DFT results

1. Cs2TeCl4I2 (No. 87): DFT-HSE06 (remark: doubtful: it includes the strain energy of another functional's geometry) formation energy -1.21 eV per atom
2. PoCl (No. 12), +2.25% biaxial strain in the (001) plane: DFT (LDA) (remark: doubtful: it relaxed to a cell whose proportions differ from the given one's by over 8%) lowest optical phonon at the zone centre (negative if imaginary) 33.33 cm⁻¹
3. In2Ga3As2Sb3 (No. 160), -0.5% biaxial strain in the (10-10) plane: PET-OMAD-S (machine-learned potential) volume 28.3 Å³ per atom
4. Ni4AgIn (No. 65): MACE-MPA-0 (machine-learned potential) lowest optical phonon at the zone centre (negative if imaginary) 88.63 cm⁻¹
5. BeCd3Se4 (No. 215): r2SCAN+D4 formation energy -0.76 eV per atom
6. Sc2Se2O6ClF (No. 6): SevenNet-l3i5 (machine-learned potential) bulk modulus 38 GPa
7. VSn3 (No. 139): SevenNet-0 (machine-learned potential) (remark: without LO-TO splitting) highest zone-center phonon frequency 106 cm⁻¹
8. AlGeO3 (No. 162): DFT-PBEsol formation energy -2.32 eV per atom
9. Sn4Si3C (No. 156), +1.5% biaxial strain in the (0001) plane: DFT-HSE06 calculated band gap 0.00 eV
10. BeSe (No. 129), +0.5% uniaxial strain along [100]: GFN1-xTB (tight binding) lowest optical phonon at the zone centre (negative if imaginary) 103.1 cm⁻¹
11. Ba4AsBiO (I4mm): DFT-PBEsol elastic Debye temperature 181.1 K
12. KNa2H3F6 (C2/m): r2SCAN+D4 static dielectric constant 5.6
13. Fr2AgAsCl6 (No. 225), -1.2% biaxial strain in the (001) plane: DFT-HSE06 calculated band gap 2.10 eV
14. TiCoGe (No. 194), on the lattice of MnCoGe: DFT-r2SCAN net magnetic moment 0.35 μB per atom
15. Ca6MgCd3Ga2 (I4mm): PBEsol+D3(BJ) (remark: doubtful: it includes the strain energy of another functional's geometry) formation energy -0.35 eV per atom
16. Al4PAs2Sb (No. 82): GFN1-xTB (tight binding) bulk modulus 70 GPa
17. AlNiP (No. 194): SCAN density of states within about 0.2 eV of the Fermi level 0.446 states/eV per atom
18. In5P2As2Sb (No. 119): DFT-HSE06 calculated smallest direct gap 0.477 eV
19. PbCdSSe (C2/m): DFT (LDA) (remark: without LO-TO splitting) highest zone-center phonon frequency 209 cm⁻¹
20. ScAl5N6 (No. 156), -3% biaxial strain in the (0001) plane: DFT-PBEsol lowest optical phonon at the zone centre (negative if imaginary) 58.75 cm⁻¹
21. MgZr3 (No. 59): DFT-PBEsol bulk modulus 85 GPa
22. Ba2MgV2O8 (No. 166): r2SCAN+D3(BJ) mean electron effective mass 1.95 electron masses
23. Cu2WBr6 (No. 148): r2SCAN+rVV10 elastic constant C13 8.60 GPa, elastic constant C33 33.95 GPa, elastic constant C44 6.83 GPa, largest spin moment on one atom 1.611 μB, Poisson's ratio (Hill average) 0.311
24. CuC2N3 (Cmcm), -1% biaxial strain in the (010) plane: DFT (LDA) (remark: doubtful: it relaxed to a cell whose proportions differ from the given one's by over 8%) volume 11.9 Å³ per atom